First-principles data

Task: estimate the r²SCAN+rVV10 result for ZnSe(110) with a Cr(110) overlayer (remark: this method failed a lab check: work of separation).
Answer: interface separation energy 2.07 J/m2

Q: What does r²SCAN+rVV10 give for BaZrO3(100) with a NdSe(100) overlayer (remark: this method failed a lab check: work of separation)?
A: The interface separation energy is 1.37 J/m2.

Q: What does r²SCAN+rVV10 give for La2O2Te(103) with a fcc Co(111) overlayer (remark: this method failed a lab check: work of separation)?
A: The interface separation energy is 1.60 J/m2.

Q: What does r²SCAN+rVV10 give for CuScS2(11-20) with a TmNiSb(100) overlayer?
A: The interface separation energy is 1.98 J/m2, the shortest interatomic distance across the interface is 2.25 angstrom and the interfacial dipole energy is -0.458 eV.

Task: estimate the r²SCAN+rVV10 result for the Ag(001)/TiO2(110) (brookite structure) interface (remark: this method failed a lab check: a work of adhesion's change between two substrates).
Answer: work of interfacial separation per unit area 0.740 J/m2, Wad (capped at 2γ_metal) 0.739 J/m2 and θc 115 degrees

Q: What does r²SCAN+rVV10 give for Pnma CaSnO3(010) on I-42d CuGaS2(101)?
A: The interface separation energy is 0.795 J/m2, the shortest interatomic distance across the interface is 1.87 angstrom and the interfacial dipole energy is -0.920 eV.

Q: What does r²SCAN+rVV10 give for Fm-3m ThP(100) on Fm-3m TiN(100)?
A: The interface separation energy is 1.39 J/m2, the shortest interatomic distance across the interface is 2.64 angstrom and the contact potential difference V_CPD is 0.0849 eV.

Q: What does r²SCAN+rVV10 give for YAlO3(100) with an Ag(110) overlayer (remark: this method failed a lab check: work of separation)?
A: The interface separation energy is 1.02 J/m2.

Task: estimate the r²SCAN+rVV10 result for HfSiS(001) with an AuZn(100) overlayer.
Answer: interface separation energy 0.980 J/m2, shortest interatomic distance across the interface 2.46 angstrom and contact potential difference V_CPD -0.308 eV

Q: What does r²SCAN+rVV10 give for hexagonal YSi2(11-20) with a W2C(101) overlayer?
A: The interface separation energy is 3.55 J/m2, the shortest interatomic distance across the interface is 2.49 angstrom and the contact potential difference V_CPD is 0.516 eV.

Q: What does r²SCAN+rVV10 give for LaBO3(100) with an Ag(111) overlayer, coincidence cell 2 (remark: this method failed a lab check: work of separation)?
A: The interface separation energy is 0.742 J/m2.

Q: What does r²SCAN+rVV10 give for ScPt(110) with a NbSb2(001) overlayer?
A: The interface separation energy is 2.41 J/m2, the shortest interatomic distance across the interface is 2.61 angstrom and the contact potential difference V_CPD is 0.0860 eV.